First-principles data

compound & symmetry & case & functional & remark & formation energy [eV] \\
\hline
GaAlNAs & R3m & neutral Al vacancy, 28-atom cell, from the pure elements & r2SCAN+rVV10 & doubtful: it includes the strain energy of another functional's geometry & 0.98 \\
Al4N3P & P3m1 & neutral interstitial lithium (Li_i), 32-atom cell, from the pure elements & MACE-MPA-0 (machine-learned potential) & - & 0.72 \\
ordered Zr0.75Hf0.25O2 & Amm2 & neutral interstitial lithium (Li_i), 24-atom cell, from the pure elements & DFT (PBE) & - & 1.70 \\
ordered MgTe0.25Se0.75 & R3m & neutral selenium monovacancy (V_Se) (site 1 of 3), under -3% of biaxial strain in the (0001) plane (on the ordered crystal's own axes), 32-atom cell, from the pure elements & AM05 & - & 3.92 \\